An O atom (bonded to 1 In, 1 Ga and 1 Zn; 3.82 Å from the defect) at interstitial H (charge -1; as H on metal; nearest metals In at 1.8 Å, Ga at 2.8 Å, In at 3.1 Å, In at 3.1 Å and Zn at 3.2 Å) in low-density a-InGaZnO₄ (ρ = 4.75 g/cm³) was studied in HSE06 on r2SCAN geometries (remark: such values missed their lab check; a learned potential made the glass; usually not the lowest form at this charge), where its quadrupole coupling C_Q of ¹⁷O equals 3.31 MHz.